Compound  Symmetry  Functional  Elastic constant C11 [GPa]  Elastic constant C12 [GPa]  Elastic constant C13 [GPa]  Elastic constant C22 [GPa]  Elastic constant C23 [GPa]  Elastic constant C33 [GPa]
intermetallic Mn₂Pd₃Au₆  C2/m, No. 12  DFT-r2SCAN  209  134  116  184  139  202